Simulation summary

According to r2SCAN+rVV10, the reaction Si-O + HCl → Si-Cl + H-O of one molecule with one Si-O bond in H-free a-SiO_xC_y with 9 at.% C (cell composition Si42C10O64) (reactant complex at a single typical site: bond length 1.66 Å, Si under attack with 3 O and 1 C neighbors, departing O with 2 Si neighbors and a bond angle of 129°) (remark: the glass is a bond-switching model) has a Bader effective charge of the Si being attacked of 3.14 e, a leaving O Bader charge of -1.63 e, a Bader charge of the chlorine from the molecule of -0.35 e and a partial charge (Bader) on the transferred H of 0.36 e.
According to r2SCAN+rVV10, the reaction Si-CH3 + NH3 → Si-NH2 + CH4 of one molecule with one Si-CH3 bond in hydrogenated amorphous silicon carbon nitride (SiCN:H) with 39 at.% H (model composition Si36N22C28H54) (at one 1.85 Å bond picked for a low product, with the attacked Si bonded to 2 N and 2 C, and the leaving C to 3 H and 1 Si at angles of 108°, 110° and 114° to the bond, at the transition state) (remark: the glass is a bond-switching model) has a Bader effective charge of the Si being attacked of 2.96 e, a leaving C Bader charge of -0.42 e, a Bader charge of the nitrogen from the molecule of -1.51 e and a partial charge (Bader) on the transferred H of 0.45 e.
At the r2SCAN+rVV10 level, the reaction Si-N + H2 → Si-H + H-N of one molecule with one Si-N bond in amorphous silicon nitride with excess silicon and 13 at.% incorporated H (SiN:H, simulated as Si52N56H16) (at one 1.85 Å bond picked for a low transition state, with the attacked Si bonded to 4 N, and the leaving N to 3 Si at angles of 110° and 131° to the bond, before the molecule comes) (remark: the glass is a bond-switching model) shows a Bader effective charge of the Si being attacked of 3.03 e and a leaving N Bader charge of -2.25 e.
At the r2SCAN+rVV10 level, the reaction Si-F + H2O → Si-OH + HF of one molecule with one Si-F bond in fluorosilicate glass (SiOF) with 7% F (modelled as Si36F8O68) (at one 1.59 Å bond picked for a low transition state, with the attacked Si bonded to 1 F and 3 O, and the leaving F to 1 Si, before the molecule comes) (remark: the glass is a bond-switching model) shows a Bader effective charge of the Si being attacked of 3.28 e and a leaving F Bader charge of -0.85 e.
According to r2SCAN+rVV10, the reaction Si-H + H2 → Si-H + H2 of one molecule with one Si-H bond in a-Si:H with C_H = 10 at.% (simulation cell: H12Si108) (at one 1.5 Å bond picked for a low transition state, with the attacked Si bonded to 1 H and 3 Si, and the leaving H to 1 Si, in the product) (remark: a learned potential made the glass) has a Bader effective charge of the Si being attacked of 0.51 e and a QTAIM charge of the molecule's attacking H atom of -0.62 e.
According to r2SCAN+rVV10, the reaction Si-H + HF → Si-F + H2 of one molecule with one Si-H bond in hydrogenated amorphous silicon nitride (SiN:H) with 20% H (modelled as Si44N62H26) (at one 1.49 Å bond picked for a low product, with the attacked Si bonded to 1 H and 3 N, and the leaving H to 1 Si, before the molecule comes) (remark: the glass is a bond-switching model) has a Bader effective charge of the Si being attacked of 3.00 e and a leaving H Bader charge of -0.69 e.
According to r2SCAN+rVV10, the reaction Si-O + H2 → Si-H + H-O of one molecule with one Si-O bond in a-SiO2 with OH:Si = 1:6 (Si36O75H6 cell) (transition structure for scission of a representative 1.62 Å bond in a 131° Si–O–Si bridge, target Si bound to 4 O, departing O to 2 Si) (remark: the glass is a bond-switching model) has a Bader effective charge of the Si being attacked of 3.21 e, a leaving O Bader charge of -1.52 e, a QTAIM charge of the molecule's attacking H atom of -0.60 e and a partial charge (Bader) on the transferred H of 0.56 e.
At the r2SCAN+rVV10 level, the reaction Si-N + H2O → Si-OH + H-N of one molecule with one Si-N bond in hydrogenated amorphous silicon carbon nitride (SiCN:H) with 21 at.% H (model composition Si46N32C26H28) (at one 1.81 Å bond picked as typical, with the attacked Si bonded to 3 N and 1 C, and the leaving N to 3 Si at angles of 113° and 121° to the bond, in the product) (remark: the glass is a bond-switching model; other bonds change too) shows a Bader effective charge of the Si being attacked of 3.05 e, a leaving N Bader charge of -1.95 e, a Bader charge of the oxygen from the molecule of -1.44 e and a partial charge (Bader) on the transferred H of 0.44 e.
According to r2SCAN+rVV10, the reaction Si-O + NH3 → Si-NH2 + H-O of one molecule with one Si-O bond in a-SiO2 (at one 1.65 Å bond picked for a low transition state and for a low product, with the attacked Si bonded to 4 O, and the leaving O to 2 Si at an angle of 157° to the bond, in the product) (remark: a learned potential made the glass) has a Bader effective charge of the Si being attacked of 3.23 e, a leaving O Bader charge of -1.51 e, a Bader charge of the nitrogen from the molecule of -1.62 e and a partial charge (Bader) on the transferred H of 0.66 e.
At the r2SCAN+rVV10 level, the reaction Si-N + NH3 → Si-NH2 + H-N of one molecule with one Si-N bond in a-Si4O5N2 (at one 1.81 Å bond picked for a low transition state, with the attacked Si bonded to 2 O and 2 N, and the leaving N to 3 Si at angles of 86° and 150° to the bond, in the product) (remark: a learned potential made the glass) shows a Bader effective charge of the Si being attacked of 3.19 e, a leaving N Bader charge of -1.99 e, a Bader charge of the nitrogen from the molecule of -1.63 e and a partial charge (Bader) on the transferred H of 0.45 e.
At the r2SCAN+rVV10 level, the reaction Si-CH3 + H2 → Si-H + CH4 of one molecule with one Si-CH3 bond in Si27C18O45H54 model of organosilicate glass (SiCOH) with a methyl-to-silicon ratio of 2:3 (product configuration for scission of one 1.83 Å bond selected as typical, originally with 3 O and 1 C on the attacked Si and 3 H and 1 Si on the outgoing C, whose other bonds lay at 109°, 110° and 113° to it) (remark: the glass is a bond-switching model) shows a Bader effective charge of the Si being attacked of 3.12 e and a QTAIM charge of the molecule's attacking H atom of -0.66 e.
According to r2SCAN+rVV10, the reaction Si-C + H2 → Si-H + H-C of one molecule with one Si-C bond in a-SiOCN containing 11 at.% H (Si40O40N18C10H14 cell) (at one 1.84 Å bond picked as typical, with the attacked Si bonded to 1 O, 2 N and 1 C, and the leaving C to 2 H and 2 Si at angles of 106°, 113° and 114° to the bond, with the molecule beside it, before it reacts) (remark: the glass is a bond-switching model) has a Bader effective charge of the Si being attacked of 3.07 e, a leaving C Bader charge of -1.52 e, a QTAIM charge of the molecule's attacking H atom of -0.01 e and a partial charge (Bader) on the transferred H of 0.02 e.
At the r2SCAN+rVV10 level, the reaction Si-O + H2O → Si-OH + H-O of one molecule with one Si-O bond in a-CaMgSi2O6 (at one 1.91 Å bond picked for a low product, with the attacked Si bonded to 5 O, and the leaving O to 2 Si and 1 Mg at angles of 93° and 138° to the bond, before the molecule comes) (remark: a learned potential made the glass) shows a Bader effective charge of the Si being attacked of 3.25 e and a leaving O Bader charge of -1.64 e.
According to r2SCAN+rVV10, the reaction Si-O + H2O → Si-OH + H-O of one molecule with one Si-O bond in borosilicate glass with four B to 15 Si (modelled as Si30B8O72) (at one 1.63 Å bond picked for a low transition state and for a low product, with the attacked Si bonded to 4 O, and the leaving O to 1 B and 1 Si at an angle of 137° to the bond, with the molecule beside it, before it reacts) (remark: the glass is a bond-switching model) has a Bader effective charge of the Si being attacked of 3.26 e, a leaving O Bader charge of -1.63 e, a Bader charge of the oxygen from the molecule of -1.26 e and a partial charge (Bader) on the transferred H of 0.63 e.
According to r2SCAN+rVV10, the reaction Si-O + H2 → Si-H + H-O of one molecule with one Si-O bond in organosilicate glass (SiCOH) with CH3/Si = 1/3 (Si30C10O55H30 model) (at one 1.63 Å bond picked for a low product, with the attacked Si bonded to 3 O and 1 C, and the leaving O to 2 Si at an angle of 145° to the bond, in the product) (remark: the glass is a bond-switching model) has a Bader effective charge of the Si being attacked of 3.01 e, a leaving O Bader charge of -1.48 e, a QTAIM charge of the molecule's attacking H atom of -0.66 e and a partial charge (Bader) on the transferred H of 0.66 e.
At the r2SCAN+rVV10 level, the reaction Si-O + H2O → Si-OH + H-O of one molecule with one Si-O bond in borophosphosilicate glass (BPSG) with 3 B and 2 P atoms per 14 Si atoms (Si28B6P4O75 cell) (encounter complex before reaction at one typical 1.61 Å bond, first shell of attacked Si: 4 O, of departing O: 2 Si, angle at O 144°) (remark: the glass is a bond-switching model; other bonds change too) shows a Bader effective charge of the Si being attacked of 3.27 e, a leaving O Bader charge of -1.63 e, a Bader charge of the oxygen from the molecule of -1.39 e and a partial charge (Bader) on the transferred H of 0.67 e.